Within vdW-DF-cx, BaCaTi2O6 (P4mm) is found to have a mean atomic volume of 12.2 Å³ per atom.